{"formula": "alpha-quartz GeO2", "sg": "P3121", "case": "Hf on Ge's site next to P on Ge's site, charge 0, spin 1/2, about C1 symmetry, nucleus: Hf with 5 O at 1.92 to 2.23 Å, part of the defect, 4.63 Å from the atom with the most spin", "xc": "DD-PBE0 on HSE06 geometries", "remark": "this charge is never the stable one", "net spin on the atom (in its Voronoi cell) [electrons]": 0.004}
{"formula": "sinoite (disilicon dinitride oxide)", "case": "P_Si–P_Si, charge -1, spin 1/2, about C1 symmetry, nucleus: P with 1 O at 1.62 Å and 1 N at 1.73 Å, part of the defect and with the most spin", "xc": "r2SCAN on HSE06 geometries", "remark": "this charge is never the stable one", "net spin on the atom (in its Voronoi cell) [electrons]": 0.677}
{"formula": "monoclinic HfO2", "sg": "P21/c", "case": "Nb on Hf's site next to Si on Hf's site, charge -1, spin 1, about C1 symmetry, nucleus: Si with 5 O at 1.69 to 1.86 Å, part of the defect, 3.26 Å from the atom with the most spin", "xc": "DD-PBE0 on HSE06 geometries", "net spin on the atom (in its Voronoi cell) [electrons]": 0.019}
{"formula": "hafnium zirconate (HfZrO4)", "sg": "Pc", "case": "W_Hf–v_Hf, polar orthorhombic phase, Hf and Zr in alternate (001) planes, charge -1, spin 1/2, about C1 symmetry, nucleus: Hf with 7 O at 2.02 to 2.29 Å, 3.26 Å from the atom with the most spin", "xc": "HSE", "remark": "this charge is never the stable one", "net spin on the atom (in its Voronoi cell) [electrons]": -0.002, "net d spin on the atom (in its PAW sphere) [electrons]": -0.002}
{"formula": "hexagonal lanthanum(III) oxide", "sg": "P-3m1", "case": "Zr_La–v_O, charge 0, spin 1/2, on the O site with 4 La at a mean 2.39 Å, about Cs symmetry, nucleus: La with 6 O at 2.34 to 2.78 Å, 3.76 Å from the atom with the most spin", "xc": "DD-PBE0 on HSE06 geometries", "remark": "this charge is never the stable one", "net spin on the atom (in its Voronoi cell) [electrons]": 0.098}
{"formula": "low quartz (silicon(IV) oxide)", "case": "Ge_Si–S_O, charge +1, spin 1/2, about C1 symmetry, nucleus: Si with 3 O at 1.58 to 1.59 Å and 1 S at 2.18 Å, 2.18 Å from the atom with the most spin", "xc": "PBEsol on HSE06 geometries", "net spin on the atom (in its Voronoi cell) [electrons]": -0.001}
{"formula": "elemental silicon (Si)", "case": "Be_i defect, charge +1, spin 1/2, about D3d symmetry, nucleus: Si with 1 Be at 2.30 Å and 4 Si at 2.35 to 2.43 Å, 2.3 Å from the atom with the most spin, mean of 6 alike", "xc": "PBEsol on HSE06 geometries", "net spin on the atom (in its Voronoi cell) [electrons]": 0.022}
{"formula": "indium monophosphide (InP)", "case": "O_P–H_i, charge +1, spin 1/2, about C3v symmetry, nucleus: P with 4 In at 2.54 to 2.56 Å, 3.98 Å from the atom with the most spin, mean of 3 alike", "xc": "HSE", "remark": "this charge is never the stable one", "net spin on the atom (in its Voronoi cell) [electrons]": 0.056, "net s spin on the atom (in its PAW sphere) [electrons]": 0.003, "net p spin on the atom (in its PAW sphere) [electrons]": 0.026, "net d spin on the atom (in its PAW sphere) [electrons]": 0.002}
{"formula": "4H-carborundum", "sg": "P6_3mc", "case": "Mg_Si–F_i, 4H polytype, charge 0, spin 1/2, on the quasi-cubic site of Si, about Cs symmetry, nucleus: F with 1 C at 1.44 Å and 1 Mg at 1.79 Å, part of the defect, 2.38 Å from the atom with the most spin", "xc": "PBEsol on HSE06 geometries", "net spin on the atom (in its Voronoi cell) [electrons]": 0.021}
{"formula": "gallium monoarsenide (GaAs)", "case": "Be_Ga–v_As, charge +1, spin 1/2, about Cs symmetry, nucleus: Ga with 3 As at 2.45 to 2.46 Å, with the most spin", "xc": "PBEsol on HSE06 geometries", "remark": "this charge is never the stable one", "net spin on the atom (in its Voronoi cell) [electrons]": 0.337}
{"formula": "monoclinic zirconium oxide", "case": "W_Zr defect, charge +1, spin 1/2, about C1 symmetry, nucleus: Zr with 7 O at 2.05 to 2.27 Å, 3.44 Å from the atom with the most spin", "xc": "DD-PBE0 on HSE06 geometries", "net spin on the atom (in its Voronoi cell) [electrons]": 0.007}
{"formula": "β-trisilicon tetranitride", "case": "vanadium at the silicon position, charge 0, spin 1/2, about Cs symmetry, nucleus: V with 4 N at 1.84 to 1.87 Å, part of the defect and with the most spin", "xc": "DD-PBE0 on HSE06 geometries", "net spin on the atom (in its Voronoi cell) [electrons]": 0.972}